{"formula": "C_i near SiO2/4H-SiC on the polar (0001) and (0001̄) faces (model 3)", "case": "0.6 Å into the amorphous SiO2 from interface 2, the C face, (000-1), of 4H-SiC against SiO2, bonded to 1 C + 1 O at charge +2, bonded to 1 C + 1 H + 2 Si at charge -2, Fermi level at the VBM of 4H-SiC, against graphite", "xc": "DFT-HSE06", "remark": "one site in one model; the defect moves or rebonds away from this site; not checked against measurements", "formation energy of the defect with charge q = -2 [eV]": 8.97}
{"formula": "O_i near the Al2O3/In0.5Ga0.5As(001) interface with As termination", "case": "0.0 Å into the amorphous Al2O3 from interface 1, the upper As-terminated (001) face of In0.5Ga0.5As against Al2O3, bonded to 2 Al + 1 Ga at charge 0, bonded to 2 Al at charge -2, Fermi level at the VBM of In0.5Ga0.5As, against O2 molecules", "xc": "HISS", "remark": "one site in one model; the defect moves or rebonds away from this site; not checked against measurements", "formation energy of the defect with charge q = 0 [eV]": -4.18, "formation energy of the defect with charge q = -2 [eV]": -1.98}